DFT-LDA gives a 2D sheet of PbGeS2Se2 (+0.8% equibiaxial in-plane strain) an E_vac − EF of 6.2 eV.
WC predicts that a 2D sheet of NiO has an E_vac − EF of 4.9 eV.
DFT (PBEsol) predicts that a sheet of ZrSnSe4 has an E_vac − EF of 6.0 eV.
DFT (PBEsol) predicts that a sheet of HfZrTi2Se8 has an E_vac − EF of 5.3 eV.
DFT (PBE) gives a 2D sheet of CoClI (remark: doubtful) an E_vac − EF of 5.7 eV.
MS2 predicts that a 2D sheet of WReS4 (remark: doubtful: the cell may not be fully relaxed) has an E_vac − EF of 4.3 eV.
DFT (PBEsol) predicts that a 2D sheet of TiSSe has an E_vac − EF of 5.5 eV.
PW91 predicts that a sheet of GeBi2Se2Te2 (-2% uniaxial strain in its plane, at right angles to a shortest lattice vector) (remark: doubtful) has an E_vac − EF of 4.5 eV.
r2SCAN meta-GGA gives a 2D sheet of WMoReS6 (uniaxial ΔL/L0 = -1.2% along the in-plane direction orthogonal to a shortest lattice vector) an E_vac − EF of 4.3 eV.
RPBE predicts that a 2D sheet of HfWS2Se2 (lattice fixed to that of HfZrS2Se2) has an E_vac − EF of 5.1 eV.
r2SCAN meta-GGA predicts that a 2D sheet of SnSTe has an E_vac − EF of 5.3 eV.
RPBE gives a 2D sheet of ZrSnS2Se2 (-1% equibiaxial in-plane strain) (remark: doubtful) an E_vac − EF of 6.1 eV.
r²SCAN+rVV10 predicts that a 2D sheet of NbTeSe has an E_vac − EF of 5.3 eV.
DFT (PBE) predicts that a 2D sheet of PbGeCTe (+1% equibiaxial in-plane strain) (remark: doubtful) has an E_vac − EF of 3.3 eV.
r2SCAN meta-GGA gives a sheet of LuLaTe6 (+1.5% biaxial strain in its plane) an E_vac − EF of 5.2 eV.
DFT-LDA gives a 2D sheet of TaSnS3Se (-1% equibiaxial in-plane strain) an E_vac − EF of 5.5 eV.